Calculated properties

[DFT-LDA] CsTlO2 (R-3m, no. 166), (0001) in-plane biaxial strain of -2.25%: lowest zone-center optical phonon frequency (negative if imaginary) = 53.78 cm^-1, direction-averaged optical dielectric constant = 5.485, n_∞ (orientational average) = 2.342
[DFT (PBEsol)] RuCuNiAl3 (P3m1, no. 156): lowest zone-center optical phonon frequency (negative if imaginary) = 130.9 cm^-1, ρ_ph(300 K) in the ab plane = 17.23 uOhm cm, phonon-limited resistivity along the c axis at 300 K = 17.41 uOhm cm, dimensionless electron–phonon coupling λ_el-ph = 0.487, electronic MFP λ_e (T = 300 K) = 7.514 nm
[PET-MAD-S 1.6 (machine-learned potential)] TiRu2Al3 (Pm, no. 6): lowest zone-center optical phonon frequency (negative if imaginary) = 117.1 cm^-1
[PET-MAD-S 1.6 (machine-learned potential)] K2CaH3F (Immm): lowest zone-center optical phonon frequency (negative if imaginary) = 60.63 cm^-1